Computed values

## Cs₂NbOCl₄F (No. 107)
r²SCANh results
net magnetic moment μ: 0.0 μ_B/atom

## KLi₂Rh (No. 225)
r²SCANh results
net magnetic moment μ: 0.0 μ_B/atom

## N₃I (No. 11)
DFT-r2SCAN results
net magnetic moment μ: 0.0 μ_B/atom

## Ca2LuCu4 (R-3m)
DFT-r2SCAN results
net magnetic moment μ: 0.0 μ_B/atom

## Bi2HgTe4 (P3m1)
r²SCAN+rVV10 results
net magnetic moment μ: 0.0 μ_B/atom

## ZrFeAs (No. 62)
DFT-r2SCAN results
net magnetic moment μ: 0.0 μ_B/atom

## MnCrSbO₆ (No. 113)
r²SCAN+U results
net magnetic moment μ: 0.7 μ_B/atom

## Cs₂CrI₄ (No. 123)
DFT-r2SCAN results
net magnetic moment μ: 0.0 μ_B/atom